DFT results

[hybrid DFT (HSE06)] Ru3GaC in Pm-3m, on the lattice of Co3GaC: electronic DOS in a window of about ±0.2 eV centered on the Fermi energy = 0.393 states/eV per atom, modulus of rigidity (Hill average) = 324.8 GPa, E_Hill = 850.9 GPa, elastic stiffness constant C11 = 1380 GPa, elastic stiffness constant C12 = 429.9 GPa, elastic stiffness constant C44 = 250.7 GPa
[optPBE-vdW] Ir3Co4Ni in P4mm, on the lattice of Ir3Co4Pt: electronic DOS in a window of about ±0.2 eV centered on the Fermi energy = 1.489 states/eV per atom, spin polarization P close to the Fermi level = -19.62 %, maximum local spin moment = 1.766 Bohr magnetons
[DFT-PBEsol] ordered Fe3Ga0.5In0.5 in No. 123: electronic DOS in a window of about ±0.2 eV centered on the Fermi energy = 0.463 states/eV per atom, spin polarization P close to the Fermi level = -32.34 %, modulus of rigidity (Hill average) = 69.86 GPa, E_Hill = 185.8 GPa, elastic stiffness constant C11 = 225.8 GPa, elastic stiffness constant C12 = 158.2 GPa
[hybrid DFT (HSE06)] Ir5Al in P4/mmm, on the lattice of Au5Al (remark: doubtful: it relaxed to a cell whose proportions differ from the given one's by over 8%): electronic DOS in a window of about ±0.2 eV centered on the Fermi energy = 0.588 states/eV per atom, elastic stiffness constant C11 = 84.03 GPa, elastic stiffness constant C12 = 157.9 GPa, elastic stiffness constant C13 = 97.49 GPa, elastic stiffness constant C33 = 97.76 GPa, elastic stiffness constant C44 = -8.99 GPa
[LAK] MoN in Pnma, -1.6% uniaxial strain along [001]: electronic DOS in a window of about ±0.2 eV centered on the Fermi energy = 0.356 states/eV per atom
[DFT (r2SCAN)] Ba2IrO4 in No. 139, +1.6% equibiaxial strain in (100): electronic DOS in a window of about ±0.2 eV centered on the Fermi energy = 0.496 states/eV per atom, E_strained − E_unstrained = 4.634 meV atom⁻¹, avg. in-plane stress (+ = tension) = 2.906 GPa
[hybrid DFT (HSE06)] TiRu5Al4 in P4/mmm, at 2.5 GPa: electronic DOS in a window of about ±0.2 eV centered on the Fermi energy = 0.427 states/eV per atom
[DFT (r2SCAN)] Nb5Cr4 in No. 139, keeping the V5Cr4 lattice: electronic DOS in a window of about ±0.2 eV centered on the Fermi energy = 0.555 states/eV per atom